{"formula": "wurtzite AlN", "sg": "P6_3mc, #186", "case": "pair made of a calcium dopant on an aluminum site and a calcium dopant on an aluminum site (Ca_Al–Ca_Al), charge -1, spin 1/2, about Cs symmetry, nucleus: Al with 4 N at 1.87 to 1.90 Å, 4.5 Å from the atom with the most spin, mean of 2 alike", "xc": "PBEsol on HSE06 geometries", "remark": "the isotropic part lacks core polarization", "isotropic hyperfine parameter a for ²⁷Al [MHz]": 0.92, "b(²⁷Al) = (A_∥ − A_iso)/2 [MHz]": 1.58}
{"formula": "θ-Al2O3", "sg": "C2/m, #12", "case": "pair made of a hafnium dopant on an aluminum site and a vacancy on the aluminum sublattice (Hf_Al–V_Al), charge +1, spin 3/2, on the Al site with 4 O at a mean 1.77 Å and the Al site with 4 O at a mean 1.77 Å, about Cs symmetry, nucleus: Al with 6 O at 1.87 to 2.00 Å, 1.89 Å from the atom with the most spin, mean of 2 alike", "xc": "PBEsol on HSE06 geometries", "remark": "the ground state is unsure; the isotropic part lacks core polarization", "isotropic hyperfine parameter a for ²⁷Al [MHz]": -7.09, "b(²⁷Al) = (A_∥ − A_iso)/2 [MHz]": 0.29}